Computed values

Within HSE06, Bi substituting for In (site 3 of 3) in In7Te10 (space group R32) (1 in 14) is found to have a substitution energy of 1.06 eV.
Within mBEEF, Pt incorporated on the Pd sublattice (PtPd) (site 3 of 4) in tetragonal CaMg2Pd9 (space group P4/mmm, No. 123) (1 in 18) (remark: doubtful: it includes the strain energy of another functional's geometry) is found to have a substitution energy of -0.21 eV.
Within r2SCAN, Pd substituting for Ca in K2NiF4-type Ca2SiO4 (space group I4/mmm) (1 in 10) is found to have a substitution energy of 7.50 eV.
Na incorporated on the Ca sublattice (NaCa) in tetragonal ordered Ba0.5Ca0.5IrN (space group P-4m2, No. 115) (1 in 4) was studied in r²SCAN+D3(BJ)-ATM+SOC (remark: doubtful: it includes the strain energy of another functional's geometry), where its substitution energy equals 2.44 eV.
Ni incorporated on the Pt sublattice (NiPt) in pyrite platinum pernitride (1 in 16) was studied in PET-OMat-S (machine-learned potential), where its substitution energy equals 0.07 eV.
Within PET-OMAD-S (machine-learned potential), Pb substituting for Ti in Ti2ZnN (space group P63/mmc) (1 in 16) is found to have a substitution energy of 3.52 eV.
Sb substituting for Sn (3-fold site) in Sn2Ge4SeTe5 (space group P3m1) (1 in 6) was studied in PET-OMAD-S (machine-learned potential), where its substitution energy equals 0.63 eV.
Ir substituting for Ti in Ti2Ag (space group I4/mmm) (1 in 18) was studied in BEEF-vdW (remark: doubtful: it includes the strain energy of another functional's geometry), where its substitution energy equals -0.56 eV.
Au incorporated on the Ag sublattice (AuAg) (next to 12 Ag) in rhombohedral PtAg4 (space group R-3m, No. 166) (1 in 28) was studied in r2SCAN, where its substitution energy equals -0.24 eV.
Al substituting for Ge (3-fold site) in LaPtGe2 (space group P21/m) (1 in 16) was studied in r2SCAN, where its substitution energy equals 0.17 eV.
Re incorporated on the Mg sublattice (ReMg) in CaTi2O4-type magnesium aluminate (1 in 6) was studied in SCAN+rVV10 (remark: doubtful: it includes the strain energy of another functional's geometry), where its substitution energy equals 9.75 eV.
C incorporated on the P sublattice (CP) (site 2 of 2) in rhombohedral Al7P2As3Sb2 (space group R3m, No. 160) (1 in 8) was studied in r2SCAN, where its substitution energy equals 2.35 eV.
Within SevenNet-0 (machine-learned potential), Pd incorporated on the Pt sublattice (Pd_Pt) (site 1 of 2) in D022 VPt3 (space group I4/mmm, No. 139) (1 in 24) is found to have a substitution energy of 0.18 eV.
Pb incorporated on the Al sublattice (PbAl) in cubic Cr3Al (space group Pm-3n, No. 223) (1 in 8) was studied in r2SCAN, where its substitution energy equals 3.04 eV.
Te incorporated on the Se sublattice (TeSe) in tetragonal magnesium indium selenide (space group I-4, No. 82) (1 in 20) was studied in MS1 (remark: doubtful: it includes the strain energy of another functional's geometry), where its substitution energy equals 0.54 eV.
Within LDA, Mo substituting for Ti in Heusler TiPd2Al (space group Fm-3m) (1 in 8) (remark: doubtful: it includes the strain energy of another functional's geometry) is found to have a substitution energy of 2.24 eV.
Ga incorporated on the Al sublattice (GaAl) in rhombohedral CaAl2B2O7 (space group R32, No. 155) (1 in 8) was studied in PBEsol, where its substitution energy equals 2.94 eV.
Within r²SCAN+SOC, Si substituting for Al (next to 3 Ir, 2 Ni and 3 Rh) in IrRhNiAl3 (space group P3m1) (1 in 18) (remark: doubtful: it includes the strain energy of another functional's geometry) is found to have a substitution energy of 0.91 eV.
Within PBEsol, N incorporated on the O sublattice (NO) (site 2 of 4) in monoclinic iron(III) niobate (space group C2/m, No. 12) (1 in 24) (remark: not the ground state) is found to have a substitution energy of 3.71 eV.
Within r²SCAN+SOC, Ge incorporated on the Nb sublattice (GeNb) in WC-type niobium nitride (1 in 18) is found to have a substitution energy of 5.10 eV.
Sb incorporated on the Ti sublattice (SbTi) in tetragonal Ti2GeO6 (space group P4_2/mnm, No. 136) (1 in 8) was studied in PBEsol, where its substitution energy equals 5.42 eV.
Within r2SCAN, Fe incorporated on the Si sublattice (FeSi) in tetragonal HfNi2Si2 (space group I4/mmm, No. 139) (1 in 10) is found to have a substitution energy of 2.46 eV.
W incorporated on the Si sublattice (WSi) in zinc silicate phase II (1 in 4) was studied in r2SCAN, where its substitution energy equals 5.56 eV.
Mg substituting for Bi (12-fold site) in In5Sn2Bi5 (space group C2/m) (1 in 15) was studied in PBEsol, where its substitution energy equals -0.09 eV.
Within r²SCAN+SOC, Mg incorporated on the Ti sublattice (MgTi) in triclinic TiNb4WC4 (space group P-1, No. 2) (1 in 4) (remark: doubtful: it includes the strain energy of another functional's geometry) is found to have a substitution energy of 2.78 eV.
Within HSE06, Al substituting for Mg in BaMgSiS4 (space group P21/m) (1 in 4) is found to have a substitution energy of 2.48 eV.
Within HSE06, O substituting for B in CrB-type NbB (space group Cmcm) (1 in 14) is found to have a substitution energy of 0.50 eV.
Cu substituting for Ni in ZrNiSi (space group P4/nmm) (1 in 8) was studied in PBEsol, where its substitution energy equals 0.63 eV.
Within r2SCAN, Ga substituting for Cu in Sr2CuO3 (space group Immm) (1 in 5) is found to have a substitution energy of -1.10 eV.
Within MACE-MPA-0+D3(BJ) (machine-learned potential), Sn substituting for V in Rb2LiVS4 (space group Fddd) (1 in 4) is found to have a substitution energy of 2.00 eV.
As incorporated on the Al sublattice (AsAl) in Heusler TiCu2Al (1 in 8) was studied in HSE06, where its substitution energy equals 1.39 eV.
Within r2SCAN, Si incorporated on the Ge sublattice (SiGe) in orthorhombic Ba5Ge2Bi (space group Fmmm, No. 69) (1 in 8) is found to have a substitution energy of 0.51 eV.